1. beta-SrCN₂ (space group No. 166): Meep, on r2SCAN with the gap of HSE06 WGP extinction ratio at λ = 193 nm 13.9 dB, wire grid polariser transmission at 193 nm 45 %
2. NiDy₂BaO₅ (space group No. 71): Meep, on r2SCAN+U with the gap of HSE06 WGP extinction ratio at λ = 193 nm 13.0 dB, wire grid polariser transmission at 193 nm 45 %